* dehydrated amorphous SiO₂ with strained, exposed Si sites and 1.4 free OH/nm², C atom (bonded to H and 2 C; one of 5 alike) of intact adsorbed PhSH, coverage 0.69 × 10¹⁴ cm⁻²: r²SCAN ΔSCF on r²SCAN+rVV10 geometries (remark: not checked against measurements; one small patch, and a learned potential made the glass; the surface is metastable, as it has a lower form) core-level C 1s binding-energy shift (relative to C bonded to H and 2 C in gaseous PhSH, a mean over 5 such atoms) 0.51 eV, initial-state part of the C 1s shift (relative to C bonded to H and 2 C in gaseous PhSH, a mean over 5 such atoms) 1.14 eV, final-state (screening) part of the C 1s shift (relative to C bonded to H and 2 C in gaseous PhSH, a mean over 5 such atoms) -0.63 eV
* hydroxylated monoclinic HfO2(-111), with 2.3 terminal OH and 2.3 bridging OH per nm², C atom (bonded to 2 H, N and C; one of 8 alike) of intact adsorbed Hf(NEt2)4, coverage 0.57 per nm²: HSE06 ΔSCF on r²SCAN+rVV10 geometries (remark: not checked against measurements; at best metastable, as a reacted form is lower) core-level C 1s binding-energy shift (relative to C bonded to 2 H, N and C in gaseous Hf(NEt2)4, a mean over 8 such atoms) -0.49 eV
* pristine (1̄11) facet of m-ZrO₂, C atom (bonded to H and 2 C; one of 4 alike) of intact adsorbed benzotriazole, coverage 0.75 × 10¹⁴ cm⁻²: r²SCAN ΔSCF on r²SCAN+rVV10 geometries (remark: not checked against measurements) core-level C 1s binding-energy shift (relative to C bonded to H and 2 C in gaseous benzotriazole, a mean over 4 such atoms) 0.21 eV, initial-state part of the C 1s shift (relative to C bonded to H and 2 C in gaseous benzotriazole, a mean over 4 such atoms) 1.27 eV, final-state (screening) part of the C 1s shift (relative to C bonded to H and 2 C in gaseous benzotriazole, a mean over 4 such atoms) -1.06 eV
* bare amorphous Al2O3, C atom (bonded to 2 H, C and S) of intact adsorbed EtSH, coverage 0.90 per nm²: r²SCAN ΔSCF on r²SCAN+rVV10 geometries (remark: not checked against measurements; one small patch, and a learned potential made the glass; at best metastable, as a reacted form is lower) carbon 1s core-level binding energy shift relative to C with 2 H, C and S neighbours in gaseous EtSH 0.31 eV, initial-state part of the C 1s shift (relative to C bonded to 2 H, C and S in gaseous EtSH) 1.26 eV, final-state (screening) part of the C 1s shift (relative to C bonded to 2 H, C and S in gaseous EtSH) -0.95 eV